DFT results

| compound | space group | case | theory | remark | result |
|---|---|---|---|---|---|
| CaMg14Zr | P-6m2 | neutral zirconium antisite on the magnesium site (ZrMg) (next to 10 Mg and 2 Zr), simulation box of 32 atoms | rSCAN | - | density of states within about 0.4 eV of the Fermi energy 0.580 states/eV per atom |
| La2Sc | R32 | Sr substituting for La (next to 6 La and 6 Sc), 1 in 16 | HISS | - | density of states within about 0.4 eV of the Fermi energy 1.248 states/eV per atom |
| Sn4GeSi9 | Cm | neutral tin-site vacancy (VSn) (site 2 of 4), simulation box of 42 atoms | WC | - | density of states within about 0.4 eV of the Fermi energy 0.178 states/eV per atom |
| Ca3Pd2Sn3 | P-1 | neutral calcium-site vacancy (VCa) (14-fold site), simulation box of 32 atoms | r²SCAN | doubtful: the average over energy may be far from the value at the Fermi level itself, and can even change the other way | density of states within about 0.4 eV of the Fermi energy 0.422 states/eV per atom |
| A15 trimolybdenum silicide | Pm-3n | - | r2SCAN+D3(BJ)-ATM | - | density of states within about 0.4 eV of the Fermi energy 0.459 states/eV per atom |
| Hf2ZrNb2S10 | P3m1 | V substituting for Nb (site 1 of 2), 1 in 6 | HSE06+D3(BJ) | - | density of states within about 0.4 eV of the Fermi energy 0.127 states/eV per atom; spin polarisation of the electronic states near the Fermi level 17.46 %; net μ_spin per cell 5.966 Bohr magnetons; maximum atom-resolved spin moment 2.258 Bohr magnetons |
| HfTaPd6 | P63/mmc | neutral hafnium-site vacancy (VHf), simulation box of 48 atoms | PBEsol | - | density of states within about 0.4 eV of the Fermi energy 0.300 states/eV per atom |
| In4N3P | P3m1 | neutral P vacancy, 32-atom cell | PBEsol | - | density of states within about 0.4 eV of the Fermi energy 0.119 states/eV per atom |
| BiIn2Sb3Te9 | P1 | neutral tellurium-site vacancy (VTe) (site 7 of 9), simulation box of 30 atoms | rVV10 | - | density of states within about 0.4 eV of the Fermi energy 0.333 states/eV per atom |
| Nb2IrSi2 | C2/m | Al substituting for Si (next to 1 Ir, 7 Nb and 1 Si), 1 in 12 | vdW-DF-C09 | - | density of states within about 0.4 eV of the Fermi energy 0.486 states/eV per atom |
| HfZr4MoN6 | P3m1 | - | WC | - | density of states within about 0.4 eV of the Fermi energy 0.411 states/eV per atom |
| D022 NbAl3 | I4/mmm | neutral Al-on-Nb antisite, 36-atom cell | PBEsol | - | density of states within about 0.4 eV of the Fermi energy 0.269 states/eV per atom |